DFT (r2SCAN) run on rhombohedral zinc zirconate (R3c, #161) finished: high-frequency dielectric constant ε_∞ (r2SCAN) = 4.58
DFT (r2SCAN) run on cubic thorium oxide (Fm-3m, #225) finished: high-frequency dielectric constant ε_∞ (r2SCAN) = 4.51 [experimental value: electronic permittivity = 4.3 (square of refractive index above lattice frequencies)]